Calculated properties

Task: estimate the RPBE//rev-vdW-DF2 result for CH3N(CH3)CH2CH2NCH(ads) → CH3N(CH3)CH2CH2N(ads) + CH(ads) on Ni2Al3(10-11) with Al termination (remark: not checked against measurements).
Answer: ΔEr (each adsorbed species calculated separately) -1.44 eV

Task: estimate the rev-vdW-DF2 result for the reaction Al(CH3CH(CH2)CH3)I* → Al(CH3CH(CH2)CH3)* + I* on Al-terminated D023-ZrAl3(110) (remark: this method puts whole depositions too far uphill).
Answer: ΔEr (each adsorbed species calculated separately) -0.04 eV

Task: estimate the RPBE//rev-vdW-DF2 result for the reaction H2* → 2 H* on Rh(111) precovered with 1.9 hfac per nm² (1.57 nm² cell, hfac: hexafluoroacetylacetonate) (remark: not checked against measurements).
Answer: ΔEr (each adsorbed species calculated separately) -0.52 eV

Q: What does r²SCAN+rVV10//rev-vdW-DF2 give for HCHO* → CH2* + O* on Ru(0001) precovered with 5.9 CH3/nm² (1.02 nm² cell) (remark: not checked against measurements)?
A: The ΔEr (each adsorbed species calculated separately) is -1.02 eV.

Q: What does rev-vdW-DF2//r²SCAN+rVV10 give for the etch step (*Ge)GeF3 + F(g) → *Ge• + GeF4(g) (F• breaking the last Ge-Ge back bond; once the site has reacted with 2 F2) on Si0.5Ge0.5(100)-(2×1), with one F on each dimer atom (1.22 nm² cell) (remark: not checked against measurements; one random arrangement of the alloy; other bonds change too)?
A: The reaction energy ΔE = E(separated products) − E(separated reactants) is -3.00 eV, the ΔE_rxn (separated reactants → adsorbed products, before desorption) is -3.44 eV and the energy to desorb the gaseous product is 0.44 eV.

Task: estimate the PBE0-D3(BJ) on r²SCAN+rVV10 geometries result for the reaction Si-O + H2 → Si-H + H-O of one molecule with one Si-O bond in normal-density amorphous SiO2 generated by bond switching (at one 1.61 Å bond picked as typical, with the attacked Si bonded to 4 O, and the leaving O to 2 Si at an angle of 146° to the bond) (remark: the same calculation in r2SCAN+rVV10 missed its lab check on reaction energies; the glass is a bond-switching model).
Answer: ΔE_rxn (vs. free molecule + empty glass, negative = favourable) 1.43 eV

Q: What does optB88-vdW//rev-vdW-DF2 give for the surface step Si3H8* + Br* → SiH3SiH2SiH2* + HBr* on the Si/Ti-terminated (131) surface of C54 TiSi2, indexed with a < b < c (remark: not checked against measurements; a bond is so stretched that an adsorbate may be little more than its pieces)?
A: The ΔEr (each adsorbed species calculated separately) is 1.05 eV.

Task: estimate the optB88-vdW//rev-vdW-DF2 result for the reaction Ti(C6H6)* → Ti* + C6H6* on N/Ti-terminated TiN(100) (remark: this method puts whole depositions too far uphill).
Answer: ΔEr (each adsorbed species calculated separately) 1.58 eV

Q: What does rev-vdW-DF2 give for cleavage of chlorine from surface-bound NiCl2, with NiCl and Cl both staying adsorbed, on NiAl(100) terminated by aluminum (remark: this method puts whole depositions too far uphill)?
A: The ΔEr (each adsorbed species calculated separately) is -0.15 eV.

Q: What does rev-vdW-DF2//r²SCAN+rVV10 give for the reaction OH* → O* + H* (ligand's decomposition on a metal; following H2O → OH* + H) on bare Ta(110) (1.23 nm² cell) (remark: not checked against measurements)?
A: The E_rxn is -1.49 eV.

Task: estimate the r²SCAN+rVV10//rev-vdW-DF2 result for the reaction C2* → 2 C* on Si-terminated HfSi(210) (axes b < c < a) (remark: not checked against measurements; the surface itself rearranges).
Answer: ΔEr (each adsorbed species calculated separately) 1.08 eV

Q: What does r²SCAN+rVV10//rev-vdW-DF2 give for the reaction CCCC(CF3)O* → CCCC(CF2)O* + F* on Al/Cu-terminated θ-CuAl2(101) (remark: not checked against measurements; the surface itself rearranges)?
A: The ΔEr (each adsorbed species calculated separately) is -1.07 eV.

Task: estimate the RPBE//rev-vdW-DF2 result for the conversion of surface-bound Al(CH3)3 and PtF6 into surface-bound Al(CH3)3F and PtF5 on Pt(111) (remark: this method puts whole depositions too far uphill; a bond is so stretched that an adsorbate may be little more than its pieces).
Answer: ΔEr (each adsorbed species calculated separately) -1.44 eV

Q: What does RPBE//rev-vdW-DF2 give for the surface dissociation step Al(CH3)F2* + * → Al(CH3)F* + F* on Al/Ru-terminated RuAl(110) (remark: this method puts whole depositions too far uphill)?
A: The ΔEr (each adsorbed species calculated separately) is 0.59 eV.

Q: What does RPBE//rev-vdW-DF2 give for the reaction Mo(CH2CHCH2)Cp(CO)2* + O* → Mo(CH2CHCH2)(CO)2* + cyclo[CH(O)CHCHCHCH]* on Mo(111) (remark: this method puts whole depositions too far uphill)?
A: The ΔEr (each adsorbed species calculated separately) is 0.23 eV.

Task: estimate the RPBE//rev-vdW-DF2 result for NH3* + F* → NH2* + HF* over Ir(211) at an F precoverage of 12.8 per nm² (1.09 nm² cell) (remark: not checked against measurements; the layer rearranges into a higher form than its reference, and a lower one may exist; an adsorbed state may be short-lived).
Answer: ΔEr (each adsorbed species calculated separately) 1.30 eV